Experimentally, PbSe (rocksalt, Fm-3m) at ambient pressure has a smallest direct gap of 0.29 eV (300 K, direct). We ran HISS+SOC on monoclinic PbSe (No. 11) (at 1.5 GPa) and found that its calculated lowest direct band-gap energy E<sub>dir</sub> is 0.827 eV.
We ran r²SCAN+D3(BJ) on pyrophyllite dehydroxylate (Al<sub>2</sub>Si<sub>4</sub>O<sub>11</sub>) and found that its calculated lowest direct band-gap energy E<sub>dir</sub> is 4.969 eV.
When elpasolite K<sub>2</sub>LiAlH<sub>6</sub> (at 3 GPa) is calculated with M06-2X, the calculated lowest direct band-gap energy E<sub>dir</sub> is 6.855 eV.
When monoclinic Tl<sub>2</sub>Ga<sub>2</sub>S<sub>3</sub>Se (No. 8) is calculated with MS-B86bl, the calculated lowest direct band-gap energy E<sub>dir</sub> is 1.958 eV.